First-principles data

Within r2SCAN on HSE06 geometries, the arsenic–fluorine complex (As(Si)–F(i)) in alpha-quartz silica (charge -1, spin 1/2, about C1 symmetry, nucleus: O with 1 Si at 1.60 Å and 1 As at 1.86 Å, 1.86 Å from the atom with the most spin) (remark: this charge is never the stable one) is found to have a nuclear quadrupole coupling constant of ¹⁷O of -6.02 MHz and a Voronoi atomic spin population ρ of 0.131 electrons.